Formula	Case	Method	Remark	E − Ewz [meV per formula unit]
B1-phase GaN with Er occupying 33.3% of cation sites	stress-free, one quasi-random Ga32Er16N48 cell	PBEsol	the same calculation in r2SCAN+rVV10 missed its lab check	386.8
zinc-blende-type Al0.75Sc0.25N alloyed with Lu at a cation fraction of 12.5%	stress-free, one quasi-random Al30Sc12Lu6N48 cell	r2SCAN	not checked against measurements	121.6
zinc-blende-type AlN alloyed with B at a cation fraction of 25%	stress-free, one quasi-random Al36B12N48 cell	LDA	not checked against measurements	4.6
Al0.75Sc0.25N in the sodium chloride structure with Zn occupying 4.17% of the cation positions and O occupying 4.17% of the anion positions	stress-free, one quasi-random Al34Sc12Zn2N46O2 cell	r2SCAN+rVV10	this method missed its lab check	178.1
AlN in the sodium chloride structure with Mg occupying 4.17% of the cation positions and O occupying 4.17% of the anion positions	stress-free, one quasi-random Al46Mg2N46O2 cell	PBEsol	the same calculation in r2SCAN+rVV10 missed its lab check	188.1
scandium-doped bulk GaN in the graphite-like hexagonal phase (sheets held planar, 25% total doping on a cation basis, alternating doped and undoped sheets)	stress-free, Ga36Sc12N48 cell	PBEsol	not checked against measurements	265.3
Al0.67Sc0.33N:Gd (4.17 cat%), layered hexagonal structure with the layers fixed flat	stress-free, one quasi-random Al30Sc16Gd2N48 cell	LDA	not checked against measurements	53.8
AlN:Sc (4.17 cat%), layered hexagonal structure with the layers fixed flat	stress-free, one quasi-random Al46Sc2N48 cell	PBEsol	not checked against measurements	161.7
layered hexagonal (held flat) AlN with Ca on 4.17% of the cation sites and Ta on 2.08% of the cation sites	stress-free, one quasi-random Al45Ca2TaN48 cell	HSE06 on r2SCAN+rVV10 geometries	not checked against measurements	197.6
B1-phase AlN with Y occupying 50% of cation sites	stress-free, one quasi-random Al24Y24N48 cell	LDA	the same calculation in r2SCAN+rVV10 missed its lab check	143.9
AlN in the zinc blende structure with zinc occupying 12.5% of the cation sites and compensating vacancies at 4.17% of the nitrogen sites	stress-free, one quasi-random Al42Zn6N46 cell	r2SCAN	not checked against measurements	72.0
B3-type AlN with cation-site occupancies of 4.17% Mg and 2.08% V	stress-free, one quasi-random Al45Mg2VN48 cell	r2SCAN+rVV10	not checked against measurements	59.6
layered hexagonal (held flat) GaN with Ca on 16.7% of the cation sites and Hf on 16.7% of the cation sites	stress-free, one quasi-random Ga32Ca8Hf8N48 cell	LDA	not checked against measurements	218.3
layered hexagonal (held flat) Ga0.75Sc0.25N with La on 2.08% of the cation sites	stress-free, one quasi-random Ga35Sc12LaN48 cell	r2SCAN	not checked against measurements	280.8
rock-salt AlN co-doped with 8.33 at.% Ca and 8.33 at.% Ti (cation basis)	stress-free, one quasi-random Al40Ca4Ti4N48 cell	LDA	the same calculation in r2SCAN+rVV10 missed its lab check	144.8
B1-phase Ga0.75Sc0.25N with Y occupying 8.33% of cation sites	stress-free, one quasi-random Ga32Sc12Y4N48 cell	PBEsol	the same calculation in r2SCAN+rVV10 missed its lab check	363.9